Computed values

PdTe2 (space group P-3m1) | r2SCAN+rVV10 | shear modulus G 27 GPa | elastic modulus 70 GPa
SnGe2Si (space group I-42d) | r²SCAN | shear modulus G 49 GPa | elastic modulus 118 GPa
Ca2GeO4 (space group P-3m1) | r²SCAN | shear modulus G 45 GPa | elastic modulus 116 GPa
LuCu6In6 (space group Immm) | r²SCAN | shear modulus G 51 GPa | elastic modulus 131 GPa